{"formula": "NaLiZnTe2", "sg": "I-4m2", "xc": "PBEsol", "formation energy from the elements [eV/atom]": -0.70}
{"formula": "YTiAu6", "sg": "P1", "case": "P1 chemical order, 50% hetero-pairs", "xc": "HSE06", "N(E) within ~0.4 eV of EF [states/eV per atom]": 0.398}
{"formula": "LiAuBr2", "sg": "R-3m", "xc": "rVV10", "hole effective mass mh* harmonically averaged over directions [m₀]": 1.266}
{"formula": "NiWSb2", "sg": "P63/mmc", "xc": "HSE12s", "N(E) within ~0.2 eV of EF [states/eV per atom]": 0.260, "modulus of rigidity (Hill average) [GPa]": 72.28, "Hill-averaged Young's modulus [GPa]": 186.6, "elastic stiffness c11 [GPa]": 208.5, "elastic stiffness c12 [GPa]": 97.87, "elastic stiffness c13 [GPa]": 126.7}
{"formula": "Li2AgF3", "sg": "P-3m1", "case": "at 6 GPa", "xc": "EV93", "photon energy at which the absorption coefficient reaches 10 μm⁻¹ [eV]": 4.267, "R(589 nm) [%]": 7.416, "refractive index at 589 nm": 1.748, "589 nm extinction coefficient": 0.000, "refractive index at 193 nm": 1.600, "193 nm extinction coefficient": 0.736}
{"formula": "BaCuAg2In", "sg": "I4mm", "case": "+3% uniaxial deformation along [001]", "xc": "PET-OMat-S (machine-learned potential)", "E_strained − E_unstrained [meV/atom]": 1.019, "uniaxial normal stress (compression negative) [GPa]": 0.429}
{"formula": "CoPd2", "sg": "Cmcm", "case": "spiral magnetic structure, 90° turn angle", "xc": "HSE06", "N(E) within ~0.4 eV of EF [states/eV per atom]": 0.319, "maximum spin magnetic moment on a single atom [μ_B]": 2.525, "relative energy vs. the run started with all spins parallel [meV per Co atom]": 52.13}
{"formula": "Gd3TiO", "sg": "P-4m2", "xc": "PBEsol", "remark": "doubtful", "formation energy from the elements [eV/atom]": -1.08}
{"formula": "CaLaSe2", "sg": "P4/mmm", "case": "(001) in-plane biaxial strain of +0.75%", "xc": "PBEsol", "volume [A^3/atom]": 26.8}
{"formula": "Cd2HgMgTe4", "sg": "Cm", "xc": "GLLB-SC", "hole effective mass mh* harmonically averaged over directions [m₀]": 0.205}
{"formula": "Os4Au5", "sg": "I4/mmm", "xc": "PBEsol", "compression modulus [GPa]": 242}
{"formula": "YAg3Al2", "sg": "Cmmm", "xc": "PET-OMat-S (machine-learned potential)", "modulus of rigidity (Hill average) [GPa]": 43.35, "Hill-averaged Young's modulus [GPa]": 111.7, "Poisson's ratio (Voigt–Reuss–Hill average)": 0.288, "longitudinal sound speed in the polycrystalline material [km s⁻¹]": 4.674, "S-wave velocity of the polycrystalline material [km s⁻¹]": 2.548, "Debye temperature ΘD from the average sound velocity [K]": 315.2}
{"formula": "Nb2Cr3Fe", "sg": "R-3m", "xc": "MACE-MPA-0 (machine-learned potential)", "elastic stiffness c44 [GPa]": 66.89, "Poisson's ratio (Voigt–Reuss–Hill average)": 0.334, "longitudinal sound speed in the polycrystalline material [km s⁻¹]": 5.847, "S-wave velocity of the polycrystalline material [km s⁻¹]": 2.919, "Debye temperature ΘD from the average sound velocity [K]": 405.8}
{"formula": "CsBrCl6", "sg": "C2/m", "xc": "PBEsol", "hole effective mass mh* harmonically averaged over directions [m₀]": 1.160}
{"formula": "Y2BiO2", "sg": "I4/mmm", "xc": "PBEsol", "volume [A^3/atom]": 19.6}
{"formula": "BeSe", "sg": "P63/mmc", "xc": "PBEsol", "volume [A^3/atom]": 14.5}
{"formula": "WFe4", "sg": "I4/m", "xc": "RPA@r2SCAN", "remark": "doubtful", "formation energy from the elements [eV/atom]": 0.24}
{"formula": "Sn2As2Se5", "sg": "P-3m1", "case": "+3% [1-100]/[0001] shear strain", "xc": "r2SCAN+D3(BJ)", "E_strained − E_unstrained [meV/atom]": 1.362, "shear component of the stress tensor [GPa]": 0.488}
{"formula": "Cu2AlGaO4", "sg": "R-3m", "xc": "PBEsol", "me* [m₀]": 0.55}
{"formula": "HfMo2Si2C5", "sg": "P3m1", "xc": "r2SCAN", "volume [A^3/atom]": 12.5}
{"formula": "Pb2Zn2Se3Te", "sg": "C2", "xc": "LDA", "remark": "doubtful: it includes the strain energy of another functional's geometry", "formation energy from the elements [eV/atom]": -0.35}
{"formula": "EuPdGe3", "sg": "I4mm", "xc": "PBEsol", "magnetic moment per atom [μB/atom]": 1.35}
{"formula": "Lu2CuO4", "sg": "I4/mmm", "case": "on the lattice of La2CuO4", "xc": "optB88-vdW", "N(E) within ~0.2 eV of EF [states/eV per atom]": 0.107}
{"formula": "SiCl4", "sg": "I-43m", "case": "at 1.5 GPa", "xc": "SevenNet-l3i5+D3(BJ) (machine-learned potential)", "volume [A^3/atom]": 28.2}
{"formula": "BiCoO3", "sg": "R3m", "xc": "r2SCAN", "formation energy from the elements [eV/atom]": -1.17}
{"formula": "GaAl4BAs6", "sg": "P3m1", "xc": "r2SCAN", "formation energy from the elements [eV/atom]": -0.40}
{"formula": "Ga4NP2As", "sg": "Pmm2", "xc": "HSE06", "volume [A^3/atom]": 18.3}
{"formula": "Ba2Pb4HfO8", "sg": "I4/mmm", "xc": "SG4", "volume [A^3/atom]": 18.5}
{"formula": "Nb3W2", "sg": "C2/m", "case": "constrained to the V3W2 lattice", "xc": "r2SCAN", "nearest-neighbor distance averaged over all atoms [Å]": 2.616, "mean radius of the first coordination shell around the niobium site [Å]": 2.786}
{"formula": "GeMg4O5", "sg": "I4/mmm", "xc": "MACE-MPA-0 (machine-learned potential)", "modulus of rigidity (Hill average) [GPa]": 59.96, "Hill-averaged Young's modulus [GPa]": 155.6, "elastic stiffness c11 [GPa]": 235.6, "elastic stiffness c12 [GPa]": 69.20, "elastic stiffness c13 [GPa]": 90.68, "elastic stiffness c33 [GPa]": 184.7}
{"formula": "Sn4GaS8", "sg": "F-43m", "xc": "LAK", "N(E) within ~0.4 eV of EF [states/eV per atom]": 0.471}
{"formula": "InBi", "sg": "P-6m2", "case": "-1% uniaxial strain along [0001]", "xc": "rev-vdW-DF2", "remark": "doubtful: the k-mesh, or the interpolation on it, may be too coarse", "N(E) within ~0.2 eV of EF [states/eV per atom]": 0.553}